DFT results

r²SCAN run on W at the grain boundary of a Σ7 (321)[-111] symmetric tilt bicrystal of bcc Mo, Mo-site substitution, solute areal density 2.69 nm⁻² (remark: the solute's site lies off the boundary plane) finished: minimum W-Mo internuclear distance = 2.70 Å, tungsten solute charge by Bader partitioning = -0.13 e, extra boundary-normal displacement of the grains compared with the clean boundary (positive = expansion) = 0.00 Å